Calculated properties

r2SCAN+rVV10//rev-vdW-DF2 gives cyclo[C(CH3)CH2CH2CH2CH2]* → cyclo[C(CH3)CH2CH2CH2CH]* + H* on Pt(111) (remark: the same calculation in rev-vdW-DF2 missed its lab check) an activation barrier from the adsorbed reactant of 0.47 eV.
rev-vdW-DF2 gives PF* → F* + P* on Si-terminated CoSi2(111) (remark: this method missed its lab check) an activation barrier from the adsorbed reactant of 0.34 eV.
optB88-vdW//rev-vdW-DF2 predicts that the reaction Ru(chd)(CO)3* → Ru(chd)(CO)2* + CO* on Ru(0001) precovered with 5.0 O per nm² (1.59 nm² cell, chd: 1,3-cyclohexadiene) (remark: the same calculation in rev-vdW-DF2 missed its lab check on clean surfaces' barriers) has an activation barrier from the adsorbed reactant of 0.11 eV, an energy of the transition state relative to the gas-phase reactant of -2.60 eV and an energy of the transition state less that on the clean surface, both relative to the gas of 0.74 eV.
r2SCAN+rVV10//rev-vdW-DF2 predicts that I loss from SiI2N(C(CH3)(NCH3))(CH3)* to give SiIN(C(CH3)(NCH3))(CH3)* + I* on the Ni-terminated (100) facet of δ-Ni2Si (axis order b < a < c) (remark: the same calculation in rev-vdW-DF2 missed its lab check) has an activation barrier from the adsorbed reactant of 0.09 eV.
optB88-vdW//rev-vdW-DF2 predicts that the decomposition of TiHN* to TiN* and H* on the N/Ti-terminated (100) surface of TiN (remark: the same calculation in rev-vdW-DF2 missed its lab check) has an activation barrier from the adsorbed reactant of 1.38 eV.
RPBE//rev-vdW-DF2 predicts that hydrogen transfer from adsorbed SiH2Cl2 to the Si-terminated TiSi(210) surface (b < c < a setting) to form adsorbed SiHCl2 (remark: it probably has a faster way to split) has an activation barrier from the adsorbed reactant of 0.02 eV and an energy of the transition state relative to the gas-phase reactant of -0.35 eV.
r2SCAN+rVV10//rev-vdW-DF2 predicts that surface decomposition of CC(O)CC(CF3)O* to CC(O)CC(CF2)O* + F* on the Al termination of θ-CuAl2(001) (remark: the same calculation in rev-vdW-DF2 missed its lab check; the surface itself rearranges) has an activation barrier from the adsorbed reactant of 0.22 eV.
optB88-vdW//rev-vdW-DF2 gives the reaction CH2CNCH* → CHCNCH* + H* on Ir(111) (remark: the same calculation in rev-vdW-DF2 missed its lab check) an activation barrier from the adsorbed reactant of 0.50 eV.